Within HSE06, a silicon interstitial (Si$_{\mathrm{i}}$) in h-BN in P6$_{3}$/mmc is found to have a Si–N nearest-neighbour bond length for charge +2 of 1.97 angstrom, a Si–B nearest-neighbour bond length for charge +1 of 2.16 angstrom, a Si–N nearest-neighbour bond length for charge 0 of 1.96 angstrom, a Si–N nearest-neighbour bond length for charge -1 of 1.95 angstrom, a Si–B nearest-neighbour bond length for charge -2 of 1.96 angstrom and a Si–B nearest-neighbour bond length for charge -3 of 1.98 angstrom.
Within r²SCAN, a silicon interstitial (Si$_{\mathrm{i}}$) in wurtzite AlN (remark: this charge state isn't settled) is found to have a Si–N nearest-neighbour bond length for charge 0 of 1.67 angstrom.